With r2SCAN, we obtain for orthorhombic Ta3V2W3 (Immm, orthorhombic) a plasma frequency of 5.27 eV, a root-mean-square Fermi velocity of 4.64 ×10⁵ m/s, a ρλ of 9.01 ×10⁻¹⁶ Ω m², a minimum plasma frequency of 4.16 eV, a largest principal plasma frequency of 6.22 eV and a resistivity scaling figure of merit ρλ for the best axis of 6.63 ×10⁻¹⁶ Ω m². With r2SCAN, we obtain for rhombohedral Li4Y3ThS8 (R-3m, rhombohedral) a plasma frequency of 2.35 eV, a root-mean-square Fermi velocity of 4.38 ×10⁵ m/s, a ρλ of 39.5 ×10⁻¹⁶ Ω m², a minimum plasma frequency of 2.18 eV, a largest principal plasma frequency of 2.43 eV and a resistivity scaling figure of merit ρλ for the best axis of 37.8 ×10⁻¹⁶ Ω m². Calculations on tetragonal SrY2Ag2 (P4/mbm, tetragonal) with r2SCAN yield a plasma frequency of 2.31 eV, a root-mean-square Fermi velocity of 2.35 ×10⁵ m/s, a ρλ of 24.4 ×10⁻¹⁶ Ω m², a minimum plasma frequency of 2.15 eV, a largest principal plasma frequency of 2.62 eV and a resistivity scaling figure of merit ρλ for the best axis of 18.9 ×10⁻¹⁶ Ω m². Calculations on cubic FeP3 (Im-3, cubic) with r2SCAN yield a plasma frequency of 1.69 eV, a root-mean-square Fermi velocity of 3.17 ×10⁵ m/s, a ρλ of 60.6 ×10⁻¹⁶ Ω m² and a degree of spin polarization of the current of -3 %. With r2SCAN, we obtain for tetragonal Ca5Pd2Au (I4/mcm, tetragonal) a plasma frequency of 2.75 eV, a root-mean-square Fermi velocity of 3.54 ×10⁵ m/s, a ρλ of 25.3 ×10⁻¹⁶ Ω m², a minimum plasma frequency of 2.61 eV, a largest principal plasma frequency of 2.82 eV and a resistivity scaling figure of merit ρλ for the best axis of 24.9 ×10⁻¹⁶ Ω m². With r²SCAN+U+rVV10, we obtain for rhombohedral CuMn3O8 (R-3m, rhombohedral) a plasma frequency of 1.02 eV, a root-mean-square Fermi velocity of 1.68 ×10⁵ m/s, a ρλ of 84.7 ×10⁻¹⁶ Ω m², a minimum plasma frequency of 0.76 eV, a largest principal plasma frequency of 1.12 eV and a resistivity scaling figure of merit ρλ for the best axis of 70.6 ×10⁻¹⁶ Ω m². With r2SCAN, we obtain for cubic PdAu7 (Fm-3m, cubic) a plasma frequency of 6.92 eV, a root-mean-square Fermi velocity of 10.7 ×10⁵ m/s and a ρλ of 11.8 ×10⁻¹⁶ Ω m². With r2SCAN, we obtain for orthorhombic Mo3Rh3Pt2 (Pmmm, orthorhombic) a plasma frequency of 4.35 eV, a root-mean-square Fermi velocity of 3.65 ×10⁵ m/s, a ρλ of 10.8 ×10⁻¹⁶ Ω m², a minimum plasma frequency of 3.98 eV, a largest principal plasma frequency of 4.54 eV and a resistivity scaling figure of merit ρλ for the best axis of 10.1 ×10⁻¹⁶ Ω m².